{"formula": "rhombohedral BiLuSe3", "sg": "R3m, no. 160", "xc": "r²SCAN", "electronic permittivity by r2SCAN": 10.05}
{"formula": "Nb2Br7Cl", "sg": "Cc", "xc": "r²SCAN", "electronic permittivity by r2SCAN": 5.96}